When the reaction Cu(acac)2* → Cu(acac)* + acac* on Al/Cu-terminated η2-CuAl(001) (axes b < c < a) (acac: acetylacetonate) is calculated with r2SCAN+rVV10//rev-vdW-DF2 (remark: the same calculation in rev-vdW-DF2 missed its lab check; it probably has a faster way to split), the barrier height from the adsorbed reactant to the transition state is 0.41 eV and the ETS − E(gas-phase reactant) is -4.16 eV.
We ran BEEF-vdW on rev-vdW-DF2 geometries on an ordered monolayer of the carboxylic acid C7H6O2 (R-COOH → RCOO* + ½ H2, R = phenyl) on adsorbate-free Rh(111) surface (4.6 molecules/nm², 2 per cell) (remark: not checked against measurements) and found that its ΔE_rxn per molecule (vs uncoated surface + gas, negative if favourable) is -0.73 eV and its work function of the bare surface is 5.36 eV.
We ran r²SCAN on a nearest-neighbor C_O–Ti_Hf pair in m-HfO2 (charge +2, on the O site with 3 Hf at 2.04 to 2.14 Å, atom: Ti with 6 O at 1.95 to 2.32 Å and 1 C at 1.98 Å, part of the defect) and found that its net Bader charge on Ti in the ground state is 2.08 e.
We ran HSE06 on a nearest-neighbor Al_Y–Va_Y pair in cubic Y2O3 in Ia-3 (charge-state-specific ground-state geometry) (remark: not checked against measurements) and found that its min eig(Pij), elastic dipole tensor, q = -3, EF − E_VBM = 0 (positive for expansion) is -6.2 eV, its intermediate principal double-force moment of the defect (elastic dipole, positive = expansive), charge -3, Fermi level at the top of the valence band is 4.4 eV and its maximum eigenvalue of the elastic dipole tensor Pij for q = -3 and EF = E_VBM (positive = expansive) is 16.5 eV.
When an ordered monolayer of the alcohol C12H26O (R-OH → RO* + ½ H2, R = dodecyl) on adsorbate-free Pt(111) surface (4.28 molecules/nm², 2 per cell) is calculated with rev-vdW-DF2 (remark: this kind of calculation missed its lab check; such changes were mostly too negative), the work function shift ΔΦ on coating is -1.06 eV.
We ran PBEsol ΔSCF on r2SCAN+rVV10 geometries on a C atom (in C2H6N; bonded to 3 H and N; C-N 1.44 Å) of the adsorbed product of the step Hf(NMe2)4 → Hf(NMe2)3* + NMe2* on bare, unpassivated (10-10) AlN (surface coverage 1.08 nm⁻²) (remark: not checked against measurements; the product may have lower forms) and found that its C 1s binding-energy shift relative to gas-phase Hf(NMe2)4 (C bonded to 3 H and N), averaged over 8 atoms of this kind is -0.49 eV.
We ran rev-vdW-DF2 on the band of the Si-O stretch of O bonded to Hf and Si (mixed with the Hf-O stretch of O bonded to Hf and Si; one mode per cell) at the reacting site before the step O-HfBr3* + H2S → O-HfBr2(SH)* + HBr (earlier: HfBr4 binds at O-H and loses Br as HBr) on (101) surface of α-cristobalite SiO2 with 4.9 Q³ silanols/nm² (computational cell 1.6 nm² in area) and found that its average length of the stretching bonds is 1.632 angstrom.
We ran RPBE//r2SCAN+rVV10 on the etch step *MoF5 + *F → MoF6(g) (the Mo is an adatom, and takes F from the terrace) on Mo(110) with 8.0 F per nm² on its terrace (1.12 nm² cell) (remark: not checked against measurements; the product is barely a minimum) and found that its reaction energy to the adsorbed products, before desorption is 1.38 eV and its desorption energy (E_des) of the gas-phase product is 0.78 eV.